Simulation summary

Compound  Space group  Case  Functional  Remark  Result
ruthenium monoaluminide  Pm-3m  Be_Ru  optB86b-vdW on r2SCAN geometries  not checked against measurements  solution energy of Be relative to bulk Be and bulk Ru 0.85 eV
single interstitial Ag atom in a-Si4O5N2  -  +2 charge state, Fermi level at the middle of the gap, averaged over supercells using the most stable site in each  DD-PBE0 on r2SCAN geometries  not checked against measurements; a learned potential made the glass; charge or spin leaves the guest in some cells  formation energy with μ_Ag set to the energy of an isolated Ag atom 2.01 eV
amorphous Si30B8O72 (borosilicate glass, 4 B : 15 Si)  -  one HF molecule, at the minimum-energy site of one simulation cell, centre 2.7 Å from the closest atom of the guest-free glass, closest contact H···O = 1.73 Å  rev-vdW-DF2 on r2SCAN+rVV10 geometries  not checked against measurements; the glass is a bond-switching model  energy of solution from the gas phase (negative if energetically favourable) -0.48 eV
OsAl  Pm-3m  I at a vacancy trap on the Os sublattice, I coordinated by 8 Al and 6 Os, vacancy formation energy included, I referenced to I2 gas and removed Os to elemental Os  RPBE on rescaled r2SCAN geometries  not checked against measurements  solution energy without ZPE correction 4.53 eV; E_sol incl. r2SCAN ZPE 4.55 eV
AuAl2  Fm-3m  Ru on Au's site, rich limits set by the pure elements or spontaneous vacancies, ignoring other compounds  PBEsol on r2SCAN geometries  not checked against measurements  solution energy of Ru under Au-rich conditions, relative to bulk Ru 0.39 eV; solution energy of Ru under Al-rich conditions, relative to bulk Ru -0.96 eV
IrAl  Pm-3m  Fe_Ir  optB86b-vdW on r2SCAN geometries  not checked against measurements; may not be converged with the cell's size  solution energy of Fe relative to bulk Fe and bulk Ir 0.56 eV
Mo3Al  Pm-3n  Na_Al  RPBE on r2SCAN geometries  not checked against measurements  solution energy of Na relative to bulk Na and bulk Al 4.59 eV
single Mo atom inserted into an amorphous SiCN:H network with 21 at.% H  -  +2 charge state, Fermi level at the middle of the gap, averaged over supercells using the most stable site in each  r²SCAN  not checked against measurements; the glass is a bond-switching model; the guest binds to a flaw of the glass in some cells; the glass settled further in some cells  solution energy relative to bulk Mo 3.22 eV; formation energy with μ_Mo set to the energy of an isolated Mo atom -2.39 eV
Ta4N5  I4/m  In_N, most stable of the symmetry-inequivalent sites  PBEsol on r2SCAN geometries  not checked against measurements  In impurity formation energy, referenced to bulk In and N2 6.09 eV
zirconium disilicide  Cmcm  Be_Zr, chemical-potential range limited by precipitation of the pure elements or by vacancies forming spontaneously, without other compounds as competing phases  optB86b-vdW on r2SCAN geometries  not checked against measurements  solution energy of Be under Zr-rich conditions, relative to bulk Be 4.16 eV; solution energy of Be under Si-rich conditions, relative to bulk Be 2.15 eV
one Ge atom inserted into an a-C:H network containing 36% hydrogen  -  q = 0, ensemble mean over amorphous models, lowest-energy site in each  PBEsol on r2SCAN geometries  not checked against measurements; the glass is a bond-switching model; the glass settled further in some cells  solution energy relative to bulk Ge 1.77 eV; formation energy with μ_Ge set to the energy of an isolated Ge atom -2.38 eV
zirconium(IV) carbide  Fm-3m  O at a vacancy trap on the C sublattice, O coordinated by 6 Zr, vacancy formation energy included, O from H2O releasing H2, removed C referenced to elemental C  RPBE on rescaled r2SCAN geometries  not checked against measurements  solution energy without ZPE correction -1.61 eV; E_sol incl. r2SCAN ZPE -1.84 eV